DFT results

compound & system & theory & remark & surface energy (mean of both faces, relative to the crystal and free NH3 at 0 K) [J/m²] & energy relative to the bulk monoclinic (P21/c) phase and free NH3 at 0 K [meV per cation] \\
\hline
unsupported (100) nanosheet comprising 8 cationic layers of t-Hf$_{0.5}$Zr$_{0.5}$O$_2$ (P42/nmc) & indexing cell: 3.6 × 3.6 × 5.2 Å, cation order: alternating Hf/Zr planes, NH$_3$ coverage: 1 per 37 Å² cell on each face & one-shot HSE06 on r2SCAN+rVV10 orbitals and geometries & not checked against measurements; it may have no barrier to the lower form; only metastable & 0.9 & 387.4 \\